crystal, space group, system, functional, result
monoclinic TiSnSe4, C2/m, "two-dimensional (2D) nanosheet, 3 ML", rev-vdW-DF2, electron work function 6.02 eV
WMoTe4, Pm, "sheet, 2 layers", PBE+D3(BJ), mean nearest-neighbour (NN) spacing 2.734 Å; thickness between the outermost atoms 10.95 Å; average interlayer spacing 6.811 Å
lautite (CuAsS), -, "(001) surface plane, thickness t = 10.9 Å", PBE, mean nearest-neighbour (NN) spacing 2.243 Å; slab thickness between the outermost nuclei 9.924 Å; shortest interatomic distance d_min 2.154 Å
Ga2AlSb3, P3m1, -, PBE, cell volume per atom 30.1 Å3/atom